Computed values

[DFT (r2SCAN)] Na₃Ca₂TcO₆ (C2/m, no. 12): conduction-band effective mass = 19.00 m_e
[r²SCAN+rVV10] LiScP₂S₆ (P-31c, no. 163): volume = 20.8 Å³/atom
[DFT (r2SCAN)] Zr3AgN (Cmcm): interband part of Im ε(ω) at a photon energy of 0.5 eV = 37, interband part of Im ε(ω) at a photon energy of 0.75 eV = 32, interband part of Im ε(ω) at a photon energy of 1 eV = 29, interband part of Im ε(ω) at a photon energy of 1.25 eV = 25, interband part of Im ε(ω) at a photon energy of 1.5 eV = 24, interband part of Im ε(ω) at a photon energy of 2 eV = 22
[DFT (r2SCAN)] TiRhPt₄ (C2/m, no. 12): DOS at E_F with SOC = 0.79 per eV per atom, cohesive energy with SOC = 5.67 eV atom⁻¹
[DFT (r2SCAN)] YIrSi2 (Cmcm): L* value = 78, CIELAB a* (+ red, − green) = -3, CIELAB b* (+ yellow, − blue) = 11, chroma C* = 11
[r²SCAN+rVV10] TaNiS₅ (Cmcm, no. 63): elastic modulus c44 = 4.9 GPa, elastic modulus c55 = 30.8 GPa, elastic modulus c66 = 7.9 GPa
[DFT (r2SCAN)] MnRuSi₂ (P4/mmm, no. 123): interband part of Im ε(ω) at a photon energy of 3 eV = 15, interband part of Im ε(ω) at a photon energy of 5 eV = 5.6
[DFT (r2SCAN)] V₃Al (P4/mmm, no. 123): optical reflectivity R at 450 nm = 48 %, optical reflectivity R at 550 nm = 53 %, optical reflectivity R at 633 nm = 55 %, optical reflectivity R at 650 nm = 56 %